Formula  Symmetry  Functional  Shear modulus [GPa]  Young's modulus [GPa]  Poisson ratio  Density [g/cm³]  Hydrostatic bulk modulus [GPa]  Universal anisotropy index
Co2 Si3  P3̄m1, trigonal  r2SCAN  107  273  0.28  5.81  209  0.10
Ca2 Ga1 Ni1 Rh1  Imm2, orthorhombic  r2SCAN  32.9  85.8  0.30  5.25  71.4  0.37